Simulation summary

crystal & system & functional & nearest surface Ru distance from adsorbate O [Å] & nearest surface Ru distance from adsorbate C [Å] & longest O-C bond length in the adsorbate [Å] & adsorbate O–H bond length [Å] \\
\hline
COOH on O-precovered Ru(0001) (5.9 O/nm²) & supercell area of 1.02 nm² & rev-vdW-DF2 & 2.13 & 2.08 & 1.32 & 0.99 \\